Simulation summary

OFR2 predicts that Y2Pd3ZnSi4 [P-4m2] has a ΔEf of -0.8 eV atom⁻¹. DFT (r2SCAN) gives WPdTe₃Se [P3m1, No. 156] (remark: doubtful: it relaxed to a cell whose proportions differ from the given one's by over 8%) a ΔEf of -0.1 eV atom⁻¹. DFT (r2SCAN) gives Na₃BrI₂ [Cc, No. 9] (P1 ordered phase, 56% dissimilar pairs) (remark: doubtful: it includes the strain energy of another functional's geometry) a ΔEf of -1.6 eV atom⁻¹. DFT (PBEsol) predicts that Sr₂PtO₂F₂ [I4/mmm, No. 139] has a ΔEf of -2.6 eV atom⁻¹. DFT (r2SCAN) gives Mg₆Ni₂Ag [P3̄m1, No. 164] a ΔEf of 0.0 eV atom⁻¹. hybrid DFT (HSE06) predicts that MnFePt₄Ga₂ [P4/mmm, No. 123] (remark: doubtful: it includes the strain energy of another functional's geometry) has a ΔEf of -0.8 eV atom⁻¹. r2SCAN+D3(BJ) predicts that C₂H₈ClNOGe [P1̄, No. 2] has a ΔEf of -0.2 eV atom⁻¹. PET-MAD-S 1.6 (machine-learned potential) gives KCuF6 [R-3] a ΔEf of -1.6 eV atom⁻¹. DFT (r2SCAN) predicts that Ta₃VC₂P₂ [P3̄m1, No. 164] has a ΔEf of -0.8 eV atom⁻¹. DFT (r2SCAN) gives ordered Sn₀.₇₅Ge₀.₂₅O₂ [C222, No. 21] a ΔEf of -1.7 eV atom⁻¹. hybrid DFT (HSE06) predicts that KAlTe2 [I4/mcm] has a ΔEf of -0.9 eV atom⁻¹. PET-OMat-S (machine-learned potential) predicts that YCu₂Ni₂In [P4̄m2, No. 115] has a ΔEf of -0.3 eV atom⁻¹. MACE-MPA-0 (machine-learned potential) predicts that Co₃Pt [I4/mmm, No. 139] has a ΔEf of -0.1 eV atom⁻¹. SevenNet-0 (machine-learned potential) predicts that Y₂ScIrIn₃Sn₂ [Amm2, No. 38] (remark: doubtful: it relaxed to a cell whose proportions differ from the given one's by over 8%) has a ΔEf of -0.6 eV atom⁻¹. r2SCAN+rVV10 gives La₄AlGa₃O₁₂ [P1̄, No. 2] a ΔEf of -3.2 eV atom⁻¹. SevenNet-l3i5 (machine-learned potential) predicts that Fe2Au3Ge [P63/mmc] (remark: doubtful: it relaxed to a cell whose proportions differ from the given one's by over 8%) has a ΔEf of 0.3 eV atom⁻¹.